DFT-HSE06 gives Os₂Ac₃O₁₀ in C2/m, no. 12 a calculated least direct gap of 1.05 eV.
DFT-HSE06 predicts that kurgantaite (SrCaB₅O₉Cl·H₂O) has a calculated band gap of 7.2 eV.
DFT-r2SCAN gives Hg₃Tm in P6₃/mmc, no. 194 a mean Bader charge (Tm) of 1.67 e and a mean Bader charge (Hg) of -0.56 e.
DFT-r2SCAN predicts that In₂Zn₂Ag₅ in P1̄, no. 2 has a volume of 18 Å³ per atom.
DFT-r2SCAN gives Sr3CaAu in Cm a plasma frequency of 1.70 eV, a rms Fermi velocity of 2.31 ×10⁵ m/s, a resistivity times mean free path of 44.8 ×10⁻¹⁶ Ω m², a lowest plasma frequency of 1.47 eV, a highest plasma frequency of 1.89 eV and a resistivity times mean free path along best axis of 39.6 ×10⁻¹⁶ Ω m².
r2SCAN+rVV10 predicts that NiBa₂ in C2/m, no. 12 has an energy of formation of 0.0 eV per atom.
DFT-r2SCAN gives InLaS₃ in Pnma, no. 62 an electrons per atom (filled shells, La 5d) of 1.7, an electrons per atom (filled shells, La 4f) of 0.2, a band centre from the valence band top (filled shells, La 4f) of -1.79 eV, an electrons per atom (filled shells, In 5s) of 0.9, a band centre from the valence band top (filled shells, In 5s) of -6.35 eV and an electrons per atom (filled shells, In 5p) of 1.6.
r2SCAN+U+rVV10 gives C10H26Cu3N4O20 in P-1 a net moment of 0.0 μB per atom.
r2SCAN+rVV10 predicts that BaNiBiAs in P4/nmm has a reflectance (450 nm) of 40 %, a reflectance (550 nm) of 47 %, a reflectance (633 nm) of 58 % and a reflectance (650 nm) of 59 %.
DFT-r2SCAN predicts that the Mössbauer hyperfine parameters of 121Sb in InPt₂Sb in P6̄m2, no. 187 has an isomer shift against InSb (Sb) of 0.04 mm/s, a quadrupole coupling (Sb) of -0.67 mm/s, a field gradient Vzz (Sb) of 1.53 ×10²¹ V/m² and a field gradient's asymmetry (Sb) of 0.00.
DFT-r2SCAN predicts that BaSr2IrO6 in P21/c has a Neel temperature of 38 K, a mean field temperature of 57 K, a Curie Weiss temperature of -109 K, a magnon bandwidth of 14 meV, a fastest magnon speed of 11 km/s and a slowest magnon speed of 4.1 km/s.
r2SCAN+rVV10 predicts that C₁₂H₁₈ in P1̄, no. 2 has an electrons per atom (filled shells, C 2p) of 3.2, a band centre from the valence band top (filled shells, C 2p) of -5.08 eV, an electrons per atom (filled shells, H 1s) of 0.7 and a band centre from the valence band top (filled shells, H 1s) of -5.10 eV.
r2SCAN+U+rVV10 predicts that Ni(O2)Cl in P-1 has a site moments (Ni) of 1.49 μB and a site moments (Cl) of 0.09 μB.
DFT-r2SCAN gives ZrScGe in I4/mmm, no. 139 a mean interband ε2 from 800 to 2500 nm of 24.
DFT-r2SCAN predicts that InZn₂Y₈ in C2/m, no. 12 has a unscreened plasma energy of free electrons of 2.05 eV, a least unscreened plasma energy over polarisations of 1.58 eV, a lowest plasmon of 12.13 eV, a plasmonic quality −ε1/ε2 at 633 nm of 0.08, a sunlight absorbed by an opaque piece of 43 % and a daylight through a 10 nm film of 25 %.
DFT-r2SCAN gives CuPt₄Sr₂Ge₃ in P4̄m2, no. 115 a states at the Fermi level per eV per atom of its element (Sr 4d) of 0.39, a states at the Fermi level per eV per atom of its element (Pt 5d) of 0.37, a states at the Fermi level per eV per atom of its element (Cu 3d) of 0.15, a states at the Fermi level per eV per atom of its element (Ge 4s) of 0.051 and a states at the Fermi level per eV per atom of its element (Ge 4p) of 0.55.
DFT-r2SCAN gives BaB₂TeO₆ in R3̄, no. 148 a mean Bader charge (Ba) of 1.69 e, a mean Bader charge (B) of 2.40 e, a mean Bader charge (Te) of 2.50 e and a mean Bader charge (O) of -1.50 e.
DFT-r2SCAN gives Ni3Pd2AuSe8 in R3m a sizes of spin moments (with spin-orbit coupling, Ni) of 0.53 μB and a net spin moment (with spin-orbit coupling) of 1.53 μB per formula unit.
DFT-r2SCAN predicts that TcFr₄O₅ in I4, no. 79 has a mean electron mass of 3.50 electron masses.
r2SCAN+U+rVV10 gives HgVBr3 in P-1 a states at Fermi level with spin-orbit coupling of 0.24 per eV per atom.
DFT-r2SCAN gives B2 PdY a mean Bader charge (Y) of 1.65 e and a mean Bader charge (Pd) of -1.65 e.
r2SCAN+rVV10 predicts that Ba2CuUS5 in Cmc21 has an energy above hull of 7 meV/atom, a cohesive energy of 5.15 eV/atom, a density of 5.36 g/cm³ and a formation energy with spin-orbit coupling of -1.830 eV/atom.
DFT-r2SCAN gives YEr₂CeN₄ in P2/m, no. 10 a volume of 15 Å³ per atom.
DFT-r2SCAN gives the Mössbauer hyperfine parameters of 121Sb in Pd₄TiSr₂Sb₃ in P4̄m2, no. 115 a mean isomer shift against InSb of 1.70 mm/s.